1. Mg2Al2Se4S (P-3m1): a thermal average over PBEsol's bands (fitted to HSE06's, with spin-orbit coupling) hole conductivity effective mass (HSE06 bands) 0.874 mₑ
2. LaPtAl4 (Cmcm): r2SCAN meta-GGA elastic shear modulus 59 GPa, modulus of elasticity 145 GPa
3. CuZn2AlS4 (I-42m): ensemble Monte Carlo (on r²SCAN's valleys corrected by HSE06) average electron transit velocity for the first 50 nm traveled in a 100 kV/cm field 1.98 10⁷ cm/s, electron drift velocity under an applied field of 100 kV/cm 1.61 10⁷ cm/s
4. La4Rh3Si (Pmm2): linear response in r²SCAN electron-phonon interaction constant λ 0.65
5. RbGe (I4_1/acd): perturbation theory (r²SCAN) ion-clamped dielectric constant passed to AMSET 6.4
6. Cu2AlBSe4 (I-4): AMSET without the carriers' screening of phonons (r²SCAN's bands fitted to HSE06's, with spin-orbit coupling) ratio of POP to total scattering rate for holes in the pristine crystal at T = 600 K 96 %, AMSET p-type PF_best/PF_worst at 600 K and the optimal doping for the best axis 1.2, peak thermoelectric power factor (PF) for holes along the most favorable axis calculated with AMSET at 600 K 21.6 μW/(cm K²), hole conductivity σ_p from AMSET (10¹⁹ holes/cm³, 600 K) 36 S/cm, hole mobility at p = 10¹⁹ cm⁻³ and 600 K (AMSET) 23 cm2/V·s
7. CaCrO3 (Pnma), bands: r2scan, kelvin: 600: r²SCAN+DMFT on the frontier bands at 600 K, paramagnetic screened local moment along a single axis in paramagnetic frontier-band DMFT 1.9 μ_B
8. Sr4In2O7 (P2_1/c): HSE06 hybrid DFT calculated smallest direct gap 3.28 eV